Compound  Symmetry  System  Functional  Remark  Formation energy (EF = Eg/2) [eV]  Preferred defect charge q with the electron chemical potential at mid-gap [e]  Defect formation energy at the valence band maximum (q = +2) [eV]  Defect formation energy at the valence band maximum (q = +1) [eV]  Defect formation energy at the valence band maximum (q = 0) [eV]  Defect formation energy at the valence band maximum (q = -1) [eV]
ordered Ga0.25Al0.75P  P-43m, cubic  substitutional Re impurity at the Ga site, an ordered alloy, with the pure elements as reservoirs  HSE06  a hybrid suits this metal reservoir poorly; not checked against measurements  3.10  0.00  1.98  2.23  3.10  5.22